PBEsol on HSE06 bands + SOC gives ordered Ge<sub>0.25</sub>Si<sub>0.75</sub> (P-4m2) (ε_[100] = +2.4%, uniaxial) (remark: doubtful) an electron mobility at 300 K (mean over directions) of 633.5 cm²/(V s), an electron mobility at 300 K (along the stress) of 1258 cm²/(V s), an electron mobility at 300 K (across the stress, on average) of 321.2 cm²/(V s), a hole mobility at 300 K (mean over directions) of 2528 cm²/(V s), a hole mobility at 300 K (along the stress) of 1607 cm²/(V s) and a hole mobility at 300 K (across the stress, on average) of 2989 cm²/(V s).